GGA-PBEsol predicts that Zn4SeO3 [P-43m, no. 215] has an energy of mixing ΔE_mix (reference states: ZnSe and ZnO, both in space group F-43m) of 131.1 meV/atom.